DFT-LDA predicts that FeAlSi2 [Cmcm] (+4.5% uniaxial deformation along [001], cell otherwise fixed) has a density of states within about 0.2 eV of the Fermi level of 0.393 states/eV per atom.

OFR2 predicts that MgYAu2 [Amm2] has a density of states within about 0.2 eV of the Fermi level of 0.532 states/eV per atom, a mean Fermi velocity of 4.756 10⁵ m/s and an energy relative to the P63/mmc structure of 93.94 meV/atom.

rSCAN gives BaRu2SiP [I4mm] a density of states within about 0.2 eV of the Fermi level of 0.411 states/eV per atom.

r²SCAN predicts that Ti5WRu4 [P4/mmm] (at a pressure of 8 GPa) has a density of states within about 0.2 eV of the Fermi level of 0.411 states/eV per atom.

DFT-LDA gives SrMoF6 [Fm-3m] a density of states within about 0.2 eV of the Fermi level of 0.953 states/eV per atom, a spin polarisation near the Fermi level of 100 % and a largest spin moment on one atom of 1.040 μB.

r²SCAN predicts that K2NiF4-type Sr2VO4 has a density of states within about 0.2 eV of the Fermi level of 0.291 states/eV per atom, a spin polarisation near the Fermi level of 97.96 % and a largest spin moment on one atom of 0.997 μB.

TASK predicts that VNb5Sn2 [P-4m2] ((100) in-plane biaxial strain of +1.6%) (remark: doubtful: the cells may differ in a second way, such as a distortion that only some of them made, so their differences needn't come from the stated change) has a density of states within about 0.2 eV of the Fermi level of 1.084 states/eV per atom.

GGA-PBEsol predicts that HfTa2VC3 [R3m] ((0001) in-plane biaxial strain of +1%) has a density of states within about 0.2 eV of the Fermi level of 0.749 states/eV per atom, an energy relative to the unstrained cell of 2.676 meV/atom and a mean in-plane stress, positive in tension of 3.810 GPa.